Simulation summary

compound & symmetry & functional & result \\
\hline
BCMo$_2$ & Cmcm & DFT (r2SCAN) & phonon-limited resistivity along the most conductive direction at 300 K 36.10 micro-ohm cm \\
Ga$_3$NiZr$_2$ & Cm & DFT (r2SCAN) & phonon-limited resistivity along the most conductive direction at 300 K 30.22 micro-ohm cm \\
Th3P4-type La$_3$S$_4$ & - & DFT (PBEsol) & phonon-limited resistivity along the most conductive direction at 300 K 238.29 micro-ohm cm; maximum-to-minimum directional resistivity ratio 1.00; phonon-limited electrical resistivity at 77 K from the Ziman formula 40.51 micro-ohm cm; phonon-limited temperature coefficient of resistivity α (300 K) 0.358 % per K; τ$_{Drude}$(300 K) 4.2 fs; plasma frequency (PBEsol) 2.22 eV \\
BiPtSe & P213 & DFT (r2SCAN) & phonon-limited resistivity along the most conductive direction at 300 K 46.35 micro-ohm cm \\
GaRhTa & P$\bar{6}$2m & DFT (PBEsol) & phonon-limited resistivity along the most conductive direction at 300 K 49.26 micro-ohm cm; maximum-to-minimum directional resistivity ratio 2.36; phonon-limited electrical resistivity at 77 K from the Ziman formula 12.74 micro-ohm cm; phonon-limited temperature coefficient of resistivity α (300 K) 0.359 % per K; τ$_{Drude}$(300 K) 6.2 fs; plasma frequency (PBEsol) 3.13 eV \\
Ge$_4$Li$_4$Sm$_3$ & Immm & DFT (r2SCAN) & phonon-limited resistivity along the most conductive direction at 300 K 26.02 micro-ohm cm \\
Dy$_2$Hg$_3$Sn$_3$ & Pmmm & DFT (PBEsol) & phonon-limited resistivity along the most conductive direction at 300 K 21.23 micro-ohm cm; maximum-to-minimum directional resistivity ratio 1.10; phonon-limited electrical resistivity at 77 K from the Ziman formula 4.88 micro-ohm cm; phonon-limited temperature coefficient of resistivity α (300 K) 0.341 % per K; τ$_{Drude}$(300 K) 7.1 fs; plasma frequency (PBEsol) 5.59 eV \\
α-Ta2C & P-3m1 & DFT (PBEsol) & phonon-limited resistivity along the most conductive direction at 300 K 12.85 micro-ohm cm; maximum-to-minimum directional resistivity ratio 1.23; phonon-limited electrical resistivity at 77 K from the Ziman formula 1.99 micro-ohm cm; phonon-limited temperature coefficient of resistivity α (300 K) 0.404 % per K; τ$_{Drude}$(300 K) 26.2 fs; plasma frequency (PBEsol) 3.56 eV \\
YScS2 & R-3m & DFT (r2SCAN) & phonon-limited resistivity along the most conductive direction at 300 K 29.42 micro-ohm cm \\
SrCoSi & P4/nmm & DFT (PBEsol) & phonon-limited resistivity along the most conductive direction at 300 K 15.45 micro-ohm cm; maximum-to-minimum directional resistivity ratio 1.40; phonon-limited electrical resistivity at 77 K from the Ziman formula 2.77 micro-ohm cm; phonon-limited temperature coefficient of resistivity α (300 K) 0.376 % per K; τ$_{Drude}$(300 K) 22.6 fs; plasma frequency (PBEsol) 3.36 eV \\
YAl2 & Fd-3m & DFT (PBEsol) & phonon-limited resistivity along the most conductive direction at 300 K 34.51 micro-ohm cm; maximum-to-minimum directional resistivity ratio 1.00; phonon-limited electrical resistivity at 77 K from the Ziman formula 4.12 micro-ohm cm; phonon-limited temperature coefficient of resistivity α (300 K) 0.381 % per K; τ$_{Drude}$(300 K) 11.3 fs; plasma frequency (PBEsol) 3.54 eV \\
PbSSc$_3$ & Pnma & DFT (PBEsol) & phonon-limited resistivity along the most conductive direction at 300 K 145.72 micro-ohm cm; maximum-to-minimum directional resistivity ratio 1.29; phonon-limited electrical resistivity at 77 K from the Ziman formula 31.31 micro-ohm cm; phonon-limited temperature coefficient of resistivity α (300 K) 0.357 % per K; τ$_{Drude}$(300 K) 7.3 fs; plasma frequency (PBEsol) 1.97 eV \\